Computed values

LaB2O4Cl [P-1, no. 2], N_O (site 3 of 4), 1 in 16
functional: DFT-PBEsol
lattice constant a: 4.224 Å
lattice constant b: 6.615 Å
lattice constant c: 8.083 Å
mean distance from the doped site to its nearest neighbour: 1.389 Å
change in volume per atom: 0.428 %

HgZn3S4 [P-4m2, no. 115], Sb_Hg, under +1.2% of biaxial strain in the (001) plane (on the ordered crystal's own axes), 1 in 4
functional: DFT-PBEsol
lattice constant a: 3.903 Å
lattice constant c: 11.13 Å
mean distance from the doped site to its 4 nearest neighbours: 2.681 Å
change in volume per atom: 1.992 %

In3Ga2AlN6 [Cm, no. 8]
functional: DFT-r2SCAN
lattice constant a: 12.30 Å
lattice constant b: 3.335 Å
lattice constant c: 7.996 Å

ScGe2SbTe5 [P3m1, no. 156]
functional: rev-vdW-DF2
lattice constant a: 4.215 Å
lattice constant c: 17.08 Å